Simulation summary

r2SCAN run on hafnium indium carbide (Hf5In2C3) (R-3m, rhombohedral) finished: E_f = -0.89 eV per atom
r2SCAN run on YAu6Zn6 (Immm) finished: E_f = -0.40 eV per atom